r²SCAN run on Cs-Hg compound CsHg (space group P-1), (100)-oriented surface, outermost layer Cs, subsurface Cs and Hg finished: workfunction = 1.9 eV
r²SCAN run on zinc-blende CdTe (space group F-43m), Ag on Cd's site next to As on Te's site finished: pairing energy (Ag_{Cd}⁻¹ + As_{Te}⁻¹ → (Ag_{Cd}–As_{Te})⁻², energy cost of separating the pair) = -0.53 eV
HSE run on Rb2Li2SiO4 (space group P-1), Al substituting for Si finished: (0/+1) charge transition level above the VBM = 0.50 eV, (0/+1) charge transition level below the CBM = 5.23 eV, (-1/0) charge transition level above the VBM = 1.35 eV, (-1/0) charge transition level below the CBM = 4.38 eV
HSE run on monoclinic ZrO2 (space group P21/c), Si substituting for Zr next to Y substituting for Zr finished: pairing energy (Si_{Zr}⁺¹ + Y_{Zr}⁻¹ → (Si_{Zr}–Y_{Zr})⁰, energy cost of separating the pair) = 0.52 eV, pairing energy (Si_{Zr}⁰ + Y_{Zr}⁻¹ → (Si_{Zr}–Y_{Zr})⁻¹, energy cost of separating the pair) = 0.45 eV
r2SCAN+rVV10 run on Pd2IrSe6 (space group C2/m) finished: interlayer d-spacing of the bulk = 4.97 angstrom, min. interlayer contact length = 3.16 angstrom
r2SCAN with HSE06 band edges run on K5Y2Si4O13F (space group P21/m), Zr substituting for Y, Wyckoff position 2e (0.83, 0.25, 0.61), at the chemical potential limit most favorable to the defect (remark: further charges may be stable) finished: formation energy E_f of the defect with charge +1 for a Fermi level at the top of the valence band = -3.48 eV
r²SCAN run on HfN0.5C0.5 (space group Fm-3m), random alloy finished: regular solution parameter Ω = -0.592 eV per shared site, volumetric mass density = 13.18 g/cm^3, V/V_Vegard − 1 = 0.2 %
r²SCAN run on NdAu2Ge2 (space group I4/mmm), (001) surface, ending in half a plane of Au over Ge finished: workfunction = 4.5 eV
r2SCAN with HSE06 band edges run on melilite-type Sr2ZnSi2O7, vacancy on the Sr sublattice (remark: further charges may be stable) finished: ZPL (e⁻ capture at q = -1) = 3.85 eV, lattice reorganization energy λ (e⁻ capture, initial q = -1) = 1.38 eV, mean energy of the phonons coupled to electron capture by a center of charge -1 = 77 meV, lower-bound estimate of the Huang–Rhys parameter S for electron trapping in charge state -1 = 17.8, classical activation energy for non-radiative electron capture by a centre of charge -1 = 1.10 eV, peak emission energy Eem for electron capture at charge -1 (if radiative) = 2.47 eV
r²SCAN run on BaAg2MgV2O8 (space group P-3), (11-20) surface, ending in half a plane of O over half a plane of O and O finished: outward displacement of the outermost O atoms relative to the slab centre = -0.04 angstrom
r2SCAN with HSE06 band edges run on BaWO4 (space group P21/c), Y on Ba's site, site 4e at 0.5 0.56 0.85 (remark: further charges may be stable) finished: no. of unpaired e⁻ (charge +1) = 0.00, no. of unpaired e⁻ (charge 0) = 1
HSE run on InN (indium nitride), S substituting for N (remark: further charges may be stable) finished: (0/+1) charge transition level above the VBM = 0.67 eV, (0/+1) charge transition level below the CBM = 0.00 eV
r2SCAN with HSE06 band edges run on stannite Cu2ZnGeSe4 (space group I-42m), Se vacancy, in the growth that favours it most (remark: further charges may be stable) finished: formation energy E_f of the defect with charge 0 for a Fermi level at the top of the valence band = 1.71 eV
r2SCAN with HSE06 band edges run on Sr2TiO3F2 (space group P4/nmm), Ti vacancy finished: zero-phonon line energy E_ZPL for capture of a hole by the defect with charge -3 = 2.13 eV, dFC (hole capture, initial charge state -3) = 2.42 eV
HSE run on α-quartz SiO2 (space group P3221), S on O's site next to interstitial H finished: metastable (0/+1) charge transition level above the VBM = 5.83 eV, metastable (0/+1) charge transition level below the CBM = 1.95 eV, metastable (-1/0) charge transition level above the VBM = 4.22 eV, metastable (-1/0) charge transition level below the CBM = 3.56 eV
HSE run on BaZn2(AsO4)2 (space group P21/c), Si substituting for As, Wyckoff 4e, x = 0.06, y = 0.09, z = 0.74 (remark: further charges may be stable) finished: (0/+1) charge transition level above the VBM = 0.58 eV, (0/+1) charge transition level below the CBM = 4.61 eV, (-1/0) charge transition level above the VBM = 1.38 eV, (-1/0) charge transition level below the CBM = 3.82 eV